zinc-blende CdTe, complex of substitutional Ag on the Cd site and a Te monovacancy, charge +1, atom: Ag with 3 Te at 2.71 Å, part of the defect / PBEsol ΔSCF on r2SCAN geometries (remark: such values missed their lab check, which had only other elements) / core-level Ag 3d binding-energy shift (relative to Ag on Cd's site at charge -1) 0.74 eV